Computed values

Pd in No. 225, Br interstitial defect (Brᵢ), Br at its preferred site, with 6 Pd in its coordination shell by r2SCAN (remark: run without spin, though r2SCAN would give the crystal moments) -> minimum Br-Pd distance 2.31 Å, distance from Br to the nearest ideal Pd lattice site 1.96 Å